First-principles data

[PET-OMAD-S (machine-learned potential)] Ge7Si (Pmn21): formation energy per atom = 0.0 eV per atom
[DFT-PBE] FeNiS₂Ta₂ (Pm) (remark: doubtful: the gap is so narrow that the bands may be crossed or inverted): computed minimum direct band gap = 0.504 eV
[DFT-PBEsol] Au₂N₃PRb₂Zr₂ (Fmm2): computed band gap = 0.6 eV
[SCAN] O₈Ti₃V (C2/m) (remark: doubtful: it includes the strain energy of another functional's geometry): formation energy per atom = -3.2 eV per atom
[DFT (LDA)] Cd₄SSeTe₂ (Pm), at 1.5 gigapascals: electron effective mass = 0.06 m_0
[DFT-PBE] hcp Rb (remark: without LO-TO splitting): highest-frequency Γ mode without LO–TO splitting = 46 cm⁻¹
[DFT-PBEsol] AlGaSc₂Se₆ (R3): lowest optical phonon frequency at Γ (imaginary shown as negative) = 76.01 cm⁻¹
[LAK] Cd₅PbS₃Se₃ (Cm): computed band gap = 1.5 eV